Computed values

crystal & symmetry & theory & volume per atom [Å³ per atom] \\
\hline
NiCo$_{8}$LaSi$_{4}$ & I4/mcm & r2SCAN & 12.4 \\
Fe$_{2}$Zn$_{4}$O$_{7}$ & P2/m & r2SCAN+U & 17.5 \\
GaAs$_{3}$O$_{6}$ & P$\bar{6}$2c & HSE06 & 20.6 \\
CoLiP$_{2}$O$_{7}$ & C2 & r2SCAN+U & 10.4 \\
Cs2NaTaTe4 & P42/nnm & r2SCAN+rVV10 & 41.7 \\
AlGaNa$_{2}$Se$_{4}$ & I$\bar{4}$2m & HSEsol & 22.3 \\
Mg$_{8}$Ag$_{15}$TlGe$_{8}$Se$_{32}$ & P2 & HSEsol & 25.4 \\
CaFr$_{2}$At$_{4}$ & I4/mmm & r2SCAN+rVV10 & 54.7 \\